Calculated properties

formula & system & theory & remark & electron energy at the peak of the ionisation cross section [eV] \\
\hline
gaseous InMePh & name: methyl(phenyl)indium & binary-encounter-Bethe (BEB) theory on G0W0 levels//ωB97X-D3(BJ) & not checked against measurements & 70 \\
gaseous BBrI & name: bromoiodoboron & binary-encounter-Bethe (BEB) theory on G0W0 levels//ωB97X-D3(BJ) & not checked against measurements & 58 \\
gaseous Zn(GeH3)Cl & name: chloro(germyl)zinc & binary-encounter-Bethe (BEB) theory on G0W0 levels//ωB97X-D3(BJ) & not checked against measurements & 67 \\
gaseous GeH2(NH2) & name: amidodihydridogermanium & binary-encounter-Bethe (BEB) theory on G0W0 levels//ωB97X-D3(BJ) & not checked against measurements & 63 \\
gaseous Pb(OH)2 & name: dihydroxolead & binary-encounter-Bethe (BEB) theory on G0W0 levels//ωB97X-D3(BJ) & not checked against measurements; too low, as an outer core shell is left out & 76 \\
gaseous SiCl3(NEtMe) & name: trichloro(ethylmethylamino)silane & binary-encounter-Bethe (BEB) theory on G0W0 levels//ωB97X-D3(BJ) & not checked against measurements & 72 \\
gaseous BHFCl & name: chlorofluoroborane & binary-encounter-Bethe (BEB) theory on G0W0 levels//ωB97X-D3(BJ) & not checked against measurements & 83 \\
gaseous PhOMe & name: anisole & binary-encounter-Bethe (BEB) theory on G0W0 levels//ωB97X-D3(BJ) & not checked against measurements & 75 \\
gaseous SiF3Cl & name: chlorotrifluorosilane & binary-encounter-Bethe (BEB) theory on G0W0 levels//ωB97X-D3(BJ) & not checked against measurements & 98 \\
gaseous Sn(MeCp)2 & name: bis(methylcyclopentadienyl)tin & binary-encounter-Bethe (BEB) theory on G0W0 levels//ωB97X-D3(BJ) & not checked against measurements & 66 \\
gaseous GeCl2(NMe3) & name: dichloro(trimethylamine)germanium & binary-encounter-Bethe (BEB) theory on G0W0 levels//ωB97X-D3(BJ) & not checked against measurements & 68 \\
gaseous BBr3(PMe3) & name: tribromo(trimethylphosphine)boron & binary-encounter-Bethe (BEB) theory on G0W0 levels//ωB97X-D3(BJ) & not checked against measurements & 63 \\